Computed values

With DD-r2SCANH with spin-orbit coupling, we obtain for Sr2Ca2P2O (#139) an excess of the least direct gap over the band gap by DD-r2SCANH of 0.00 eV.
With DD-r2SCANH with spin-orbit coupling, we obtain for defect chalcopyrite HgIn2Te4 (I-4) an excess of the least direct gap over the band gap by DD-r2SCANH of 0.00 eV.
Calculations on CuMgInTe3 (#20) with DD-r2SCANH with spin-orbit coupling yield an excess of the least direct gap over the band gap by DD-r2SCANH of 0.00 eV.
With DD-r2SCANH with spin-orbit coupling, we obtain for K2CuTaSe4 (Fddd) an excess of the least direct gap over the band gap by DD-r2SCANH of 0.08 eV.
Calculations on La2MgPdO6 (#14) with DD-r2SCANH with spin-orbit coupling yield an excess of the least direct gap over the band gap by DD-r2SCANH of 0.00 eV.
With DD-r2SCANH with spin-orbit coupling, we obtain for ordered Sn0.75Si0.25O2 (#71) an excess of the least direct gap over the band gap by DD-r2SCANH of 0.00 eV.
With DD-r2SCANH with spin-orbit coupling, we obtain for Lu3ScO6 (R-3) an excess of the least direct gap over the band gap by DD-r2SCANH of 0.00 eV.
Calculations on BaZrN2 (#129) with DD-r2SCANH with spin-orbit coupling yield an excess of the least direct gap over the band gap by DD-r2SCANH of 0.00 eV.
With DD-r2SCANH with spin-orbit coupling, we obtain for Ag2ZnSiTe4 (#82) an excess of the least direct gap over the band gap by DD-r2SCANH of 0.00 eV.
With DD-r2SCANH with spin-orbit coupling, we obtain for BaMg2O3 (Cmc21) an excess of the least direct gap over the band gap by DD-r2SCANH of 0.10 eV.
With DD-r2SCANH with spin-orbit coupling, we obtain for ZnAlAsSe (R3m) an excess of the least direct gap over the band gap by DD-r2SCANH of 0.00 eV.
Calculations on BaZn2O3 (#36) with DD-r2SCANH with spin-orbit coupling yield an excess of the least direct gap over the band gap by DD-r2SCANH of 0.00 eV.
Calculations on Ca2Sb2O7 (Imma) with DD-r2SCANH with spin-orbit coupling yield an excess of the least direct gap over the band gap by DD-r2SCANH of 0.31 eV.
With DD-r2SCANH with spin-orbit coupling, we obtain for Ba5In4Te4S7 (#44) an excess of the least direct gap over the band gap by DD-r2SCANH of 0.01 eV.
Calculations on zinc-blende beryllium oxide with DD-r2SCANH yield an excess of the least direct gap over the band gap by DD-r2SCANH of 0.83 eV.
Calculations on ordered Mg0.6Hg0.4Se (#119) with DD-r2SCANH with spin-orbit coupling yield an excess of the least direct gap over the band gap by DD-r2SCANH of 0.00 eV.
Calculations on orthorhombic BaCu2S2 with DD-r2SCANH with spin-orbit coupling yield an excess of the least direct gap over the band gap by DD-r2SCANH of 0.00 eV.
With DD-r2SCANH with spin-orbit coupling, we obtain for irarsite (IrAsS) (#198) an excess of the least direct gap over the band gap by DD-r2SCANH of 0.45 eV.
Calculations on ThTa2O7 (#12) with DD-r2SCANH with spin-orbit coupling yield an excess of the least direct gap over the band gap by DD-r2SCANH of 0.00 eV.
Calculations on TmCuTe2 (P3m1) with DD-r2SCANH (remark: 4f levels left out) yield an excess of the least direct gap over the band gap by DD-r2SCANH of 0.91 eV.
With DD-r2SCANH with spin-orbit coupling, we obtain for Tl4As2O7 (#15) an excess of the least direct gap over the band gap by DD-r2SCANH of 0.31 eV.
With DD-r2SCANH with spin-orbit coupling, we obtain for Ba2Mg3F10 (#12) an excess of the least direct gap over the band gap by DD-r2SCANH of 0.00 eV.
With DD-r2SCANH, we obtain for boron carbide (B4C) (#8) an excess of the least direct gap over the band gap by DD-r2SCANH of 0.31 eV.
With DD-r2SCANH with spin-orbit coupling, we obtain for Ba3Lu2O6 (Cmce) an excess of the least direct gap over the band gap by DD-r2SCANH of 0.00 eV.
With DD-r2SCANH with spin-orbit coupling, we obtain for Sr3(BO3)P (#194) an excess of the least direct gap over the band gap by DD-r2SCANH of 0.17 eV.
Calculations on Mg2SnSiN4 (#121) with DD-r2SCANH with spin-orbit coupling yield an excess of the least direct gap over the band gap by DD-r2SCANH of 0.51 eV.
Calculations on sulvanite Cu3NbTe4 (P-43m) with DD-r2SCANH with spin-orbit coupling yield an excess of the least direct gap over the band gap by DD-r2SCANH of 0.58 eV.
With DD-r2SCANH with spin-orbit coupling, we obtain for Ti3GeO8 (Amm2) an excess of the least direct gap over the band gap by DD-r2SCANH of 0.00 eV.
Calculations on Mg2OS (#59) with DD-r2SCANH yield an excess of the least direct gap over the band gap by DD-r2SCANH of 0.01 eV.
Calculations on BaPdS2 (#63) with DD-r2SCANH with spin-orbit coupling yield an excess of the least direct gap over the band gap by DD-r2SCANH of 0.00 eV.
With DD-r2SCANH with spin-orbit coupling, we obtain for Y4O4S3 (#38) an excess of the least direct gap over the band gap by DD-r2SCANH of 0.00 eV.
Calculations on ordered Mg0.8Cd0.2Se (#160) with DD-r2SCANH with spin-orbit coupling yield an excess of the least direct gap over the band gap by DD-r2SCANH of 0.00 eV.